Computed values

chalcopyrite ZnSiAs2 (I-42d), temperature: 100; r2SCAN+rVV10; κ$_{L}$,c(100 K) from DFT (r2SCAN) + phonon BTE: 92.14 W m⁻¹ K⁻¹
Ag$_{2}$BeSnSe$_{4}$ (#82), temperature: 100, grain: 2; r2SCAN+rVV10; κ$_{L}$,c(100 K) from DFT (r2SCAN) + phonon BTE: 2.28 W m⁻¹ K⁻¹